Simulation summary

Task: estimate the PBEsol result for trigonal Cd8Se3STe4 in P3m1.
Answer: mixing energy relative to Cd2SeTe and Cd2STe in the P3m1 structure -0.159 meV atom⁻¹